Rb<sub>3</sub>Ag<sub>2</sub>HgCl<sub>9</sub> (space group P-3m1) by r2SCAN+rVV10 -> Ag–Cl nearest-neighbor distance 2.52 Å, Hg–Cl nearest-neighbor distance 2.60 Å, Rb–Cl nearest-neighbor distance 3.60 Å
orthorhombic Y<sub>3</sub>Ge<sub>5</sub> by DFT (r2SCAN) -> incompressibility 78 GPa